{"formula": "La2V3Ge4", "sg": "P21/c, #14", "xc": "DFT-r2SCAN", "per-atom electron population of the occupied Ge(4s) states": 1.4, "occupied Ge 4s band centre relative to E_F [eV]": -8.55, "per-atom electron population of the occupied Ge(4p) states": 3.0, "occupied Ge 4p band centre relative to E_F [eV]": -2.58}